DFT results

Within HSE06-D3(BJ)//r2SCAN+rVV10, the reaction Zr* + 4 F* + Sn(acac)2(g) → Zr vacancy + ZrF3(acac)(g) + SnF(acac)(g) at a top Zr atom (originally bonded to 6 F; already out on the surface, 6.4 Å from its lattice site) on fluorinated (-111)-oriented slab of monoclinic ZrO2 with 18.0 × 10¹⁴ fluorine atoms per cm² (on a reconstructed surface, cell area 1.33 nm²) (remark: r2SCAN+rVV10 missed its lab check on which materials etch; the surface has many rebuilt forms, and lower ones may exist; the surface is metastable, as it has a lower form) is found to have a ΔE_overall per atom removed of 2.00 eV.
Within r2SCAN ΔSCF on r2SCAN+rVV10 geometries, a Sb atom (in C2H6OSSb; bonded to O and S, and to O of the surface) of the adsorbed product of the step O-Sb(OEt)2* + H2S → O-Sb(OEt)(SH)* + EtOH (earlier: Sb(OEt)3 binds at O-H and loses OEt as EtOH) on α-cristobalite SiO2(101) with 4.9 single silanols per nm² (coverage 0.61 per nm²) (remark: not checked against measurements; the product may have lower forms) is found to have an initial-state part of the Sb 3d5/2 shift (relative to Sb bonded to 3 O in gaseous Sb(OEt)3) of 1.04 eV.
Within HSE06, substitutional Pd on the Li site (Pd_Li) in LiNbO3-type LiTaO3 (remark: a further charge may be stable) is found to have a maximum stable charge state of 3 e and a lower end of the stable charge-state range of -1 e.
Within PBEsol ΔSCF on HSE06 geometries, a Si atom (bonded to 3 O at 1.60 to 1.63 Å and 1 Si at 2.37 Å; 1.3 Å from the defect's centre; 4.0 Å into the amorphous SiO2 from the interface) at an O vacancy (charge 0; 4.6 Å into the amorphous SiO2 from the interface) in a stack of interface model of monoclinic HfO2(001) on a-SiO2 (remark: atoms' shifts narrowly missed their lab check; one small model of the interface; the frozen core made Si's shifts 12% too large in test molecules) is found to have a Si 2p binding energy shift with respect to the same atom without the defect of -0.69 eV, an initial-state contribution to the Si 2p core-level shift relative to the same atom without the defect of -0.29 eV and a screening part of the defect-induced Si 2p core-level shift (same atom, with vs. without the defect) of -0.40 eV.
Within r²SCAN, a Zn atom (bonded to 4 O; 2.75 Å from the defect) (the higher in coupling of 2 such) at interstitial H (charge -1; as a hydroxyl; nearest metals Zn at 2.4 Å, Zn at 2.4 Å, Zn at 2.7 Å, Zn at 2.8 Å and Zn at 2.9 Å) in a-InZnO (In:Zn = 1:3) (remark: such values missed their lab check; a learned potential made the glass; it may ionize in a larger cell; metals trap two of the electrons, and in HSE06 such forms are almost never as stable as charge +1; includes a lasting rearrangement of the glass) is found to have a ⁶⁷Zn quadrupolar coupling constant C_Q of 29.8 MHz and a η (EFG) of 0.79.
Within transition-state theory on PBEsol with r2SCAN+rVV10's prefactor, a single palladium atom on the (0001) face of ruthenium (remark: the same calculation in r2SCAN+rVV10 missed its lab check on barriers; only a scale, as the barrier is under 3 kT) is found to have an adatom hop rate per path along the easy diffusion direction at 400 °C of 1.1e+11 s⁻¹.
Within LDA, SrTiO3 (perovskite, 8 f.u. cell, 1 Ba in place of Sr, 1 Zr in place of Ti) (one quasi-random cell, stress-free, space group R3, pseudocubic axes a ≤ b ≤ c) (remark: not checked against measurements) is found to have a unit-cell edge length a of 3.896 Å, a lattice constant b of 3.896 Å, a lattice parameter c of 3.896 Å, a formula unit volume Vfu of 59.12 Å3, a mean bridging-anion bond angle between neighbouring octahedra of 167.8 ° and a largest deviation of α, β or γ from 90° of 0.1 °.
An O atom (bonded to 4 In; 3.14 Å from the defect) at interstitial H (charge +1; as a hydroxyl; nearest metals Zn at 2.4 Å, In at 2.6 Å, Zn at 2.7 Å, In at 2.7 Å and In at 2.8 Å) in a-InZnO (In:Zn = 5:1) was studied in r²SCAN (remark: such values missed their lab check; a learned potential made the glass), where its electric quadrupole coupling constant C_Q of the O-17 nucleus equals 3.44 MHz and its η (EFG) equals 0.82.
Na_i in amorphous Ru72B28 (optimized from starting points in the largest free-volume pockets, avg. over sites) was studied in r²SCAN (remark: this method missed its lab check; a learned potential made the glass; other atoms move most in some hops; single hops understate the barrier to diffusion), where its lowest barrier for a single hop equals 1.70 eV.
3C-SiC (space group F-43m) doped with 3.0×10²¹ cm⁻³ Mg occupying 6.25% of the Si sites (ordered neutral dopants, r2SCAN lattice parameters of the pristine host, site symmetry -43m) was studied in r²SCAN (remark: not checked against measurements), where its mean Mg nearest-neighbour bond length equals 2.095 Å, its distance of Mg from the ideal lattice position equals 0.00 Å, its total spin moment per impurity equals 2 Bohr magnetons and its average nearest-neighbor distance of the replaced atom in the undoped crystal equals 1.887 Å.
Within HSE06, an O vacancy with added 2 H near the interface of amorphous Al2O3 on ZnO(11-20) (distance from interface 1 into the ZnO: 0.5 Å) (remark: one site in one model; shallow levels aren't counted; the passivant doesn't stay bonded at the defect; a nearby site is lower; a lower state of another sort isn't counted) is found to have a most stable defect charge state with the Fermi energy at the valence-band maximum of ZnO of 4 e and a stable defect charge state at EF = EC of ZnO of 2 e.
Within r2SCAN+rVV10, a single C_ad on clean NiSi(010) (standard Pnma setting, b shorter than a and c) (remark: probably depends on the cell's size; the thin slab distorts; the surface is metastable, as it has a lower form) is found to have a minimum adatom–Si distance at the TS of the lowest-barrier hop of 1.82 Å, a perpendicular height at the transition state for the most favourable hop, referenced to the clean surface's highest atom of 0.41 Å, a Bader charge at the saddle point of the lowest-barrier hop of -1.44 e and a magnitude of the adatom's Hirshfeld magnetic moment (spin only) at the easiest hop's transition state of 0.00 Bohr magnetons.